Simulation summary

Task: estimate the r²SCAN result for GdRhSi (Pnma) (remark: the magnetic order is undecided).
Answer: largest atomic magnetic moment 7.09 μ_B, net magnetization 1.55 T, magnitude of the spin polarization at the Fermi level 1 % and E(lowest non-FM order) − E(FM) 1 meV per magnetic atom